First-principles data

low-density amorphous InGaZnO4 (5.53 g/cm³), Ga atom (bonded to 4 O; 2.46 Å from the defect) at interstitial H (charge +1; as a hydroxyl; nearest metals Ga at 2.5 Å, In at 2.7 Å, In at 2.7 Å, In at 2.8 Å and Zn at 3.1 Å); HSE06 on r²SCAN geometries (remark: such values missed their lab check; a learned potential made the glass); ⁷¹Ga C_Q 13.8 MHz